formula	symmetry	system	functional	remark	result
4H-SiC	P63mc	Mo atom occupying a Si lattice site, at a cubic (k) Si lattice site, total spin moment 2 μB in the 0 charge state and 3 μB in the -1 charge state	HISS	the spin is unsure; such values missed their lab check	relaxation energy (charge 0, from the geometry of charge -1) 0.35 eV; Huang Rhys factor (charge 0, from the geometry of charge -1) 4.3; effective phonon energy (charge 0, along the 0/-1 configuration coordinate) 72 meV; relaxation energy (charge -1, from the geometry of charge 0) 0.31 eV; Huang Rhys factor (charge -1, from the geometry of charge 0) 4.1; effective phonon energy (charge -1, along the 0/-1 configuration coordinate) 67 meV
amorphous InGaZnO4 (cooled at 270 K/ps)	-	11 O atoms (those within 4 Å of the defect) at an O vacancy holding one H (charge -1; as H on metal; the missing O was bonded to 2 In, 1 Ga and 1 Zn; nearest metals Ga at 1.8 Å, Zn at 1.9 Å, In at 2.3 Å, In at 3.5 Å and In at 3.6 Å)	r2SCAN	not checked against measurements; a learned potential made the glass; metals trap two of the electrons, and in HSE06 such forms are almost never as stable as charge +1; includes a lasting rearrangement of the glass; without the cell's charged background, about 0.2 eV higher per unit of positive charge	mean initial-state O 1s binding-energy shift (relative to the same atoms without the defect) -0.05 eV
anion dissociation (MoSF2⁻ → MoF2 + S⁻, gas phase)	-	-	ωB97M-V//ωB97X-D3(BJ)	not checked against measurements	dissociation energy at 0 K 4.58 eV
gaseous (diisopropylamino)silane (SiH3(NiPr2))	-	N atom (bonded to 2 C and Si), isolated-molecule calculation	r2SCAN ΔSCF on r2SCAN+rVV10 geometries	-	core-level N 1s binding energy (from the vacuum level, calibrated to one measured line) 403.63 eV; core-level N 1s binding-energy shift (relative to N bonded to 3 H in gaseous NH3) -1.89 eV; initial-state part of the N 1s shift (relative to N bonded to 3 H in gaseous NH3) -0.01 eV; final-state (screening) part of the N 1s shift (relative to N bonded to 3 H in gaseous NH3) -1.88 eV
β-Si3N4	-	native N interstitial, energetically preferred configuration in each charge state	HSE06	the supercell may bias an open shell's anisotropy; not checked against measurements	transition level above the valence band top at a hydrostatic volume change of -1.5% (+1/0) 1.170 eV; transition level above the valence band top at a hydrostatic volume change of +1.5% (+1/0) 1.187 eV; transition level above the valence band top at -2% biaxial strain in the (001) plane (+1/0) 1.167 eV; transition level above the valence band top at +2% biaxial strain in the (001) plane (+1/0) 1.185 eV; transition level above the valence band top at -1% strain under uniaxial stress along [100] in the most favourable orientation (+1/0) 1.151 eV; transition level above the valence band top at +1% strain under uniaxial stress along [100] in the most favourable orientation (+1/0) 1.145 eV
reaction Ru(Me-amd)2(CO)2(g) + 4 (CH3)2NNH2(g) → Ru(s) + 4 CH3NCH2(g) + 8 HCN(g) + 2 CO(g) + 11 H2(g)	-	Me-amd: N,N'-dimethylacetamidinate	optB88-vdW//rev-vdW-DF2	this method missed its lab check, putting depositions too far uphill	electronic reaction energy 16.04 eV; reaction free energy with each gas at 1 bar (200 °C) -0.79 eV; reaction free energy with each gas at 1 bar (300 °C) -3.61 eV; reaction free energy with each gas at 1 bar (400 °C) -6.46 eV
aqueous [Ti(C2O4)(OH)2(H2O)2] complex	-	octahedral, singlet, ligand bound by 2 carboxyl O; ligand, in any protonation state: oxalate	B3LYP-D4/C-PCM with 12 explicit outer waters	-	mean bond length from Ti to the ligand's carboxyl O 2.038 Å; mean bond length from Ti to hydroxide 1.806 Å; mean bond length from Ti to water 2.120 Å; number of hydrogen bonds donated to the outer waters 5; number of hydrogen bonds accepted from the outer waters 4
the aqueous cleavage of the Si-N bond of Si(NHSiH3)2(NH2)-NHSiH3 (a cluster model of silicon nitride) by HF with H3O⁺	-	3 further explicit waters, etchant at 1 mol/L, its parts already together, associative path	ωB97M-V/C-PCM//B3LYP-D4	this method missed its lab check; probably overstates the barrier, as another protonated group would leave first; ωB97M-V's Si-N barriers are far below those from measured etch rates	Gibbs energy barrier at 25 °C (largest rise from the reactants or any minimum reached first) 31.1 kJ/mol; log10 of the Eyring rate per bond in s⁻¹ (25 °C, 1 mol/L of preassociated etchant) 7.4